Calculated properties

non-crystalline In–Ga–Zn oxide with [In]:[Ga]:[Zn] = 2:1:1, metal with the most spin at an O vacancy (charge +1) / HSE06 on r2SCAN geometries (remark: not checked against measurements; a learned potential made the glass; this method's Ga and In couplings were 30 to 70% too small in two measured radicals; the isotropic part lacks core polarization; such forms are almost never the stable ones; some sites may ionize in a larger cell) / isotropic ⁶⁹Ga hyperfine coupling (mean over 5 sites where that is Ga) 1679 MHz / isotropic ⁶⁹Ga hyperfine coupling (lowest of 5 sites where that is Ga) 613 MHz / isotropic ⁶⁹Ga hyperfine coupling (highest of 5 sites where that is Ga) 2304 MHz / scatter (1σ) of the isotropic ⁶⁹Ga hyperfine coupling (over 5 sites where that is Ga) 633 MHz